DFT results

- TiN(001)–amorphous ZrO₂–TiN(001) junction with O added at an areal density of 5.2 nm⁻², Ti atom (bonded to 5 N at 1.92 to 2.14 Å; 2.2 Å from the defect's centre; 0.3 Å into the electrode from the electrode's outer plane) at an O vacancy (1.9 Å into the amorphous ZrO2 from the electrode's outer plane) in a stack: r2SCAN (remark: one small model of the interface; a lower structure may be missing) net atomic charge of Ti from Bader analysis of the ground state 1.86 e
- EtOH adsorbed on GaN(10-10), with one OH on each top Ga and one H on each top N, intact molecule, surface coverage 1.01 nm^-2: r²SCAN+rVV10 net Bader charge of the adsorbate -0.01 e, shift in the local vacuum level above the surface upon adsorption -0.23 eV
- HfF₄(100) surface, ligand transfer F* + Al(CH3)3 → CH3* + AlF(CH3)2, which hands CH3 to a top Hf atom (originally bonded to 6 F; already with 1 CH3 in place of as many F), 1.52 nm² surface cell: ωB97M-V//r²SCAN+rVV10 (remark: r2SCAN+rVV10 missed its lab check on barriers; a higher saddle may lie on the way; a lower path may exist; a more strongly bound state lies off this path; the product has a lower form; the saddle may be that of another motion) largest cumulative energy rise from any state to a later one on the reaction and desorption pathway 2.23 eV
- the reaction SiH2Br2* → SiHBr2* + H* on Sc/Si-terminated ScSi(010) (axes c < a < b): r²SCAN+rVV10//rev-vdW-DF2 (remark: the same calculation in rev-vdW-DF2 missed its lab check; it probably has a faster way to split; further bonds break past the saddle) transition-state energy relative to the gas-phase reactant -2.55 eV
- AlCl₂* + CuI* -> AlCl₂I* + Cu* on Al/Cu-terminated θ CuAl₂ (101): rev-vdW-DF2 (remark: this method missed its lab check; the saddle is only one stage's, and another may be higher; DFT didn't follow the whole path) Ea relative to separately adsorbed reactants 0.18 eV
- adsorbate-free β-Si₃N₄(10-10), surface Si atom (bonded to 3 N, and to C of the adsorbate; 0.3 Å above the adsorbate-free surface's top heavy atom) beside reacted aniline (split into C6H6N (on Si) and H (on N)), adsorption density 0.76 nm⁻²: r²SCAN+rVV10 (remark: other products may be lower) length of the shortest silicon–nitrogen bond 1.67 Å, longest Si–N bond 1.71 Å, surface–adsorbate Si–C bond length 2.15 Å
- cubic TaC, diffusion of the B_C-V_C complex, path: the lowest for long-range travel: PBEsol (remark: a rival form or path lies close; not checked against measurements) energy barrier to migration with the cell volume changed hydrostatically by -1.5% 4.216 eV, energy barrier to migration with the cell volume changed hydrostatically by +1.5% 3.969 eV, activation energy for migration in the most favorable orientation, (001) biaxial strain of -2% 4.076 eV, activation energy for migration in the most favorable orientation, (001) biaxial strain of +2% 3.607 eV, activation energy for migration in the most favorable orientation, uniaxially stressed along [100] to -1% strain 4.069 eV, activation energy for migration in the most favorable orientation, uniaxially stressed along [100] to +1% strain 3.949 eV
- monoclinic ZrO₂, Nb_Zr–Hᵢ, charge +1, C1 symmetry, local vibrational mode: the highest of 2, mainly a stretch of O-H: PBEsol at r²SCAN's lattice harmonic vibrational frequency 3255 1/cm
- clean (111)-oriented Cu₂O surface, O atom (in C13H17HfO; bonded to C and Hf) of reacted Hf(MeCp)2Me(OMe) (split into C13H17HfO (on O) and CH3 (on Cu)), adsorption density 0.81 nm⁻²: r²SCAN ΔSCF on r²SCAN+rVV10 geometries (remark: not checked against measurements; another termination may be more stable; the surface is metastable, as it has a lower form; includes a rearrangement of the slab; other products may be lower; less sure, as electrons probably drifted into a level that the hole pulls down) core-level O 1s binding-energy shift (relative to O bonded to C and Hf in gaseous Hf(MeCp)2Me(OMe)) -0.06 eV, final-state (screening) part of the O 1s shift (relative to O bonded to C and Hf in gaseous Hf(MeCp)2Me(OMe)) -1.50 eV
- non-crystalline In-Ga oxide of metal composition In:Ga = 1:5, O atom (neighbours Ga at 1.81 Å (which has 4 O), Ga at 1.84 Å (4 O), Ga at 2.04 Å (3 O); 2.94 Å from the defect) at an O vacancy (charge 0; the missing O was bonded to 4 Ga; nearest metals Ga at 1.5 Å, Ga at 2.0 Å, Ga at 2.3 Å, Ga at 2.4 Å and Ga at 3.3 Å): r2SCAN (remark: not checked against measurements; a learned potential made the glass; with the core hole its sign may differ) initial-state O 1s binding energy relative to the average for oxygen in the defect-free film 0.22 eV, O 1s binding energy shift in the initial-state approximation, relative to the same atom without the defect -0.56 eV
- m-phase Hf₀.₅Zr₀.₅O₂ (P21/c) containing yttrium at 9.38% and vanadium at 9.38% of all cations, fully relaxed Hf₁₃Zr₁₃Y₃V₃O₆₄ supercell, one special quasi-random structure: r2SCAN (remark: not checked against measurements) shortest lattice parameter of the pseudocubic cell 5.133 Å, second-longest pseudocubic lattice parameter 5.167 Å, longest pseudocubic lattice constant 5.376 Å
- β-Ga₂O₃ (C2/m, monoclinic), V_Ga, Ga_oct site, defect charge -3: PBEsol (partly with r²SCAN force constants) + T-matrix (remark: not checked against measurements; the defect's scattering is probably a little low; a charged defect's resonance can depend on the cell's size; a lower structure may have been missed; this charge state may not be the stable one) frequency of the lowest phonon-scattering resonance, sharp or broad, determined from scattering phase shifts 3.0 THz
- α-quartz SiO₂ (P3₂21, trigonal), point defect Tc_Si, M_tot = 2 μ_B at q = +1, M_tot = 1 μ_B at q = 0: r2SCAN (remark: the spin is unsure; such energies were too low in their lab check) classical (Franck-Condon) emission energy for radiative electron capture at charge +1 2.59 eV, vertical excitation energy from the defect level to the CBM, initial charge state 0 4.95 eV, vertical emission energy for radiative capture of a hole by the defect in charge state 0 1.66 eV, vertical optical ionization energy, hole to the valence band, initial charge state +1 4.01 eV
- zinc-blende CdTe (F-43m), Sn on Cd's site, in its lowest form at each charge: DD-r²SCAN (remark: not checked against measurements) donor level (+1/0) above Ev 1.04 eV, linear pressure coefficient of ε(+1/0) − E_VBM 24 meV/GPa, d[EC − ε(+1/0)]/dP 60 meV/GPa; vs lab value: CdTe (F-43m): defect level below the conduction band = 0.85 eV (for Sn, deep donor, Cd site)
- reaction Co(iPr-amd)2* → Co(CH3CH(CH3)NC(CH3)NC(CH3)CH3)(iPr-amd)* + H* on Co/Si-terminated CoSi(100) precovered with 3.8 I per nm², 1.56 nm² cell, iPr-amd: N,N'-diisopropylacetamidinate: optB88-vdW//rev-vdW-DF2 (remark: the same calculation in rev-vdW-DF2 missed its lab check on clean surfaces' barriers; the program warned about an electronic state; the search may have missed a lower arrangement of the layer; it binds differently on the clean surface) ETS(covered) − ETS(clean), both relative to the gas phase 2.00 eV
- aqueous speciation reaction [ReO₃(OH)(H₂O)] + C₂H₅NO₂ = [ReO₃(C₂H₄NO₂)(H₂O)] + H₂O, ligand, in any protonation state: glycinate: r²SCAN-D4/SMD//B3LYP-D4 with 12 explicit outer waters (remark: not checked against measurements, and ωB97M-V/SMD's mean absolute error on binding constants is 2.5 log units; a species may have a lower form) log10 equilibrium constant (25 °C) 1.2